We ran PET-OMat-S (machine-learned potential) on Al5AgSeS7 (R3m) and found that its lowest Γ-point phonon frequency excluding acoustic modes (imaginary reported as negative) is 81.09 cm-1.

When SrPbSi (Pnma) is calculated with MACE-MPA-0 (machine-learned potential), the lowest Γ-point phonon frequency excluding acoustic modes (imaginary reported as negative) is 39.26 cm-1.

When C9H9ClO3 (P21) is calculated with rVV10, the lowest Γ-point phonon frequency excluding acoustic modes (imaginary reported as negative) is 20.64 cm-1.

When C6H8FNSe2 (P41) is calculated with rVV10, the lowest Γ-point phonon frequency excluding acoustic modes (imaginary reported as negative) is 21.89 cm-1.